{"compound": "AgAlS2", "space_group": "P3m1", "system": "biaxial ε_∥ = +1.5%, (0001) plane", "method": "r²SCAN", "lowest optical phonon at the zone centre (negative if imaginary) [cm⁻¹]": 34.32, "mean electronic relative permittivity": 6.742, "long-wavelength refractive index (mean over directions)": 2.596, "birefringence (extraordinary less ordinary index)": 0.165, "experiment": "unstrained AgAlS2 (chalcopyrite, I-42d): refractive index 2.3"}